Simulation summary

| crystal | system | method | atomic p spin population ρp (PAW sphere) [electrons] |
|---|---|---|---|
| α-Al2O3 | hafnium replacing aluminum neighboring hafnium replacing aluminum, charge +1, spin 1/2, about D3 symmetry, nucleus: O with 2 Al at 1.87 Å and 2 Hf at 2.15 Å, 2.15 Å from the atom with the most spin, mean of 3 alike | HSE06 hybrid DFT | 0.016 |